| compound | space group | system | experiment | theory | remark | result |
|---|---|---|---|---|---|---|
| ordered InP0.25As0.5Sb0.25 | P3m1 | neutral point defect As_Sb, simulation box of 32 atoms | - | B3LYP | - | computed widest band gap in the vicinity of the Fermi level 0.533 eV; computed energy gap between occupied and unoccupied states 0.533 eV |
| ordered GaP0.5As0.25Sb0.25 | Amm2 | point defect Si_As, on 1 of 4 sublattice sites | - | LDA | doubtful: it includes the strain energy of another functional's geometry | substitution energy E_sub 1.07 eV |
| Si4C2SnGe | Pm | - | - | PBEsol | - | E_form 0.32 eV/atom |
| ordered GaTe0.5Se0.5 | P63mc | nanosheet, N = 2 layers | - | r²SCAN+D3(BJ) | doubtful | ionization energy 5.03 eV |
| Mg2AuCu3 | R-3m | neutral point defect V_Cu, biaxial ε_∥ = -0.75% in (0001) ({111} in cubic indices), 24 atoms/cell | - | PBE | - | mean radial shift ⟨Δr⟩ of the defect's first neighbours (negative if inward) -0.017 Å; largest displacement of a host atom 0.086 Å |
| indium sesquioxide | C2/m | - | In2O3 (phase not stated): density 7.179 g/cm³ (cubic) | PBE | - | a 13.30 Å; cell length b 3.425 Å; length of lattice vector c 6.550 Å; density 6.384 g cm⁻³; mean nearest-neighbor separation 2.088 Å; β (conventional cell) 104.5 ° |
| beta-Ag2Te | P21/c | (001) surface, 15.5 Å film | - | r²SCAN+D3(BJ) | - | electron affinity (EA) 4.27 eV |
| ScGaO3 | R3c | - | - | PBE | doubtful: it includes the strain energy of another functional's geometry | alloy formation enthalpy from the R-3c parent compounds Sc2O3 and Ga2O3 26.55 meV/atom |
| W2Ag(11-20) | P-3m1 | film 4.6 angstroms in thickness | - | LDA | - | electronic density of states near the Fermi level (within about 0.2 eV) 0.919 states/eV per atom |
| ordered AlAs0.5Sb0.5 | P3m1 | - | - | MACE-MPA-0 (machine-learned potential) | - | V/N 26.4 A^3/atom |
| Si2N2O | - | (110) film, about 14 Å thick, with Sb for the outermost N | - | AM05 | - | electron affinity (EA) 4.20 eV |
| Pt3PdGeSi3 | Pm | - | - | r²SCAN+rVV10 | - | electronic density of states near the Fermi level (within about 0.4 eV) 0.256 states/eV per atom |
| SrLa(11-20) | P-6m2 | film 9.6 angstroms in thickness | - | optB88-vdW | - | electronic density of states near the Fermi level (within about 0.2 eV) 1.779 states/eV per atom |
| hcp Zn | P63/mmc | (0001) surface, 7.4 Å film | - | WC | - | electronic density of states near the Fermi level (within about 0.2 eV) 0.229 states/eV per atom |
| Be3CdS3Se(11-20) | R3m | film 9.0 angstroms in thickness | - | HSE03 | - | computed minimum direct band gap 2.813 eV |
| boron nitride | P-6m2 | nanosheet, 1L nanosheet | - | SCAN | - | ionization energy 6.07 eV |